First-principles data

compound & symmetry & functional & remark & formation energy referenced to the I$\bar{4}$2d phases of CdSnBi$_{2}$ and CdSnSb$_{2}$ [meV atom⁻¹] \\
\hline
CdSnBiSb & I212121 & BEEF-vdW & doubtful: it includes the strain energy of another functional's geometry & 1.077 \\